* CaZr5C3 (space group P4/mmm, no. 123): r²SCAN net moment 0.00 μB/atom
* TaNiB (space group Cmcm, no. 63): revTPSS density 12.77 g/cm³, states at Fermi level 0.35 per eV per atom